DFT results

* Sr$_2$HfZrS$_2$O$_4$ in I4/m, No. 87: MACE-MPA-0 (machine-learned potential) highest zone-center phonon frequency of the computed cell 653.1 cm-1
* GeSb2Te4, sheet: HSE06@PBE (remark: doubtful: the step to a band edge, which was taken from another method's bands, may not hold here) E$_{vac}$ − E$_{CBM}$ 4.1 eV
* MgSb2 in P21/m: DFT-PBEsol formation enthalpy -0.1 eV atom⁻¹
* MoSi$_3$C$_4$ (11$\bar{2}$0) surface in P3m1, No. 156, 4.6-Å-thick slab: DFT-PBEsol theoretical E$_g$ 0.2 eV